Simulation summary

Q: What does r2SCAN-L give for hexagonal Hf2Zr2C2SeS in No. 187 (P-6m2 order with 37% unlike pairs) (remark: doubtful: it includes the strain energy of another functional's geometry)?
A: The energy relative to the P-6m2 order with 32% unlike pairs is 1.311 meV/atom.